DFT results

gas-phase ion-pair formation e⁻ + MeOCH2CH2OMe → CH3OCHCH2OCH3⁺ + H⁻ + e⁻, parent molecule: 1,2-dimethoxyethane / ωB97M-V//ωB97X-D3(BJ) (remark: not checked against measurements) / minimum energy thermochemically required for the reaction at 0 K 9.51 eV
the gas-phase dissociation GaMeF2 → GaMeF + F / PBE0-D3(BJ)//ωB97X-D3(BJ) (remark: not checked against measurements) / bond dissociation energy at 0 K 5.32 eV
aqueous conversion of [Zr(C3H4O3)(OH)2(H2O)3] (distorted pentagonal bipyramidal, singlet, ligand bound by 1 alcohol O and 1 carboxyl O) to [Zr(C3H4O3)(OH)2(H2O)2] (octahedral, singlet, ligand bound by 1 alcohol O and 1 carboxyl O), balanced by liquid water; ligand, in any protonation state: L-lactate / r²SCAN-D4/SMD//B3LYP-D4 with no outer waters (remark: not checked against measurements) / standard Gibbs free energy change at 25 °C -10.1 kJ/mol
WC-type tantalum(III) nitride, vacancy-assisted diffusion of substitutional zinc on tantalum sites, path: the lowest for long-range travel within one plane / RPBE (remark: not checked against measurements) / migration energy ΔEm 2.83 eV / pressure derivative of the migration barrier, dE_m/dP 3.3 Å³ / dE_m/dε for in-plane biaxial strain, (001) plane (ε > 0 in tension) -178 meV/% / minimum strain derivative of the migration barrier over orientations, uniaxial stress along [100] (tensile strain positive) -93 meV/% / upper limit over orientations of the slope of hopping barrier versus tensile strain, uniaxial loading along [100] -2 meV/%